compound  symmetry  theory  result
YZnAl2  Cmcm, No. 63  r²SCAN  Vzz at the Al nucleus 1.01 ×10²¹ V/m²; η of the EFG at Al 0.37; Al NQCC (absolute value) 3.57 MHz; maximum aluminum nuclear quadrupole resonance (NQR) frequency 1.04 MHz
C10H8Cl2MnN2  Pban  r2SCAN+rVV10  Vzz at the N nucleus -7.36 ×10²¹ V/m²; η of the EFG at N 0.23; N NQCC (absolute value) 3.64 MHz; maximum nitrogen nuclear quadrupole resonance (NQR) frequency 2.94 MHz; Vzz at the Mn nucleus -4.02 ×10²¹ V/m²; η of the EFG at Mn 0.11
Mn7GeN2  P4/mmm, No. 123  r²SCAN  Vzz at the Ge nucleus 5.78 ×10²¹ V/m²; η of the EFG at Ge 0.00; Ge NQCC (absolute value) 27.4 MHz; maximum germanium nuclear quadrupole resonance (NQR) frequency 4.56 MHz; Vzz at the N nucleus -0.32 ×10²¹ V/m²; η of the EFG at N 0.00
FePt5Ga2  Cmmm  r²SCAN  Vzz at the Fe nucleus 4.16 ×10²¹ V/m²; η of the EFG at Fe 0.11; Vzz at the Ga nucleus -0.66 ×10²¹ V/m²; η of the EFG at Ga 0.82; Ga NQCC (absolute value) 2.74 MHz; maximum gallium nuclear quadrupole resonance (NQR) frequency 1.52 MHz